Computed values

amorphous InGaZnO4 (a-InGaZnO4), O atom (neighbours Ga at 1.82 Å (which has 4 O), In at 2.10 Å (4 O), In at 2.11 Å (6 O)), quenched structure 7, no defects, broadening of 1 eV, energy axis shifted so the ZnO peak matches experiment by r²SCAN with a full core hole (remark: not checked against measurements; a learned potential made the glass) -> O K-edge absorption cross section at the 1st of 3 peaks 0.92 Mb, O K-edge XANES peak height (absolute cross section, 2nd of 3 peaks) 0.99 Mb, oxygen K-edge X-ray absorption cross section at peak 3 of 3 0.33 Mb